DFT results

## CuAlSeS (P4̄, tetragonal)
HSE12 results
theoretical band gap: 3.16 eV

## YInSe3 (P21/m), (010) surface, 8.3 Å film
HSE12 results
theoretical band gap: 2.75 eV

## Ti₄Nb₃Pt₂, thin (101̄0)-oriented layer, about 8 Å thick (on the ordered crystal's own axes), with Ni for the outermost Pt
PBEsol results
theoretical band gap: 0.00 eV

## Rb₂KAt₃ (P3̄m1, trigonal), (112̄0) facet, 5.2 Å film
BEEF-vdW results
theoretical band gap: 2.83 eV